{"formula": "a free-standing (-101) film of 7 cation layers cut from monoclinic (P21/c) Hf0.5Zr0.5O2", "case": "Hf and Zr in alternate planes, bare", "xc": "HSE06 on r2SCAN+rVV10 geometries", "remark": "not checked against measurements; the k-mesh can miss a band edge", "χ (bulk CBM, two-surface average) [eV]": 2.01}
{"formula": "isolated slab with 8 metal-atom layers built from bulk ferroelectric Pca21 ZrO2 in the (011) orientation", "case": "P along [001], double-sided H2O adsorption (3 per face) with 1 H⁺ removed at P+ and re-adsorbed at P−, all per 38 Å² cell", "xc": "r2SCAN+rVV10", "remark": "not checked against measurements; some molecules are loosely bound and turn easily; sensitive to the arrangement of H; the k-mesh can miss a band edge", "electron affinity (EA) based on the bulk conduction band edge, on the face with positive polarisation charge [eV]": 2.11, "electron affinity (EA) based on the bulk conduction band edge, on the face with negative polarisation charge [eV]": 2.32}
{"formula": "a free-standing (010) film of 4 cation layers cut from polar orthorhombic (Pca21) HfO2", "case": "polar axis c, bare", "xc": "r2SCAN+rVV10", "remark": "not checked against measurements; it may have no barrier to the lower form; only metastable; the k-mesh can miss a band edge", "χ (bulk CBM, two-surface average) [eV]": 2.84}
{"formula": "Pbcn TiO2 (001) slab model (α-PbO2 prototype, 4 cation layers, no substrate)", "case": "indexed with a = 4.5 Å, b = 5.5 Å, c = 4.9 Å, no adsorbates", "xc": "r2SCAN+rVV10", "remark": "not checked against measurements; the k-mesh can miss a band edge", "χ (bulk CBM, two-surface average) [eV]": 4.42}
{"formula": "free-standing (01-11) film of 6 cation layers cut from hexagonal (P-3m1) La2O3", "case": "2×1 slab supercell, top and bottom each binding 1 NH3 per 55 Å² cell, (hkl) in the 3.9 × 3.9 × 6.1 Å setting", "xc": "one-shot HSE06 on r2SCAN+rVV10 orbitals and geometries", "remark": "not checked against measurements; sensitive to the arrangement of H; the k-mesh can miss a band edge", "χ (bulk CBM, two-surface average) [eV]": 0.39}